Task: estimate the r2SCAN+SOC result for the (100) surface of K2SnBr4 (C2/m) (6.2 Å film) (remark: doubtful: it includes the strain energy of another functional's geometry).
Answer: γ_surf 0.17 J/m2

Task: estimate the PBEsol result for the TaPd3(001) surface (Pmmn, no. 59) (d_slab = 14.5 Å).
Answer: γ_surf 1.99 J/m2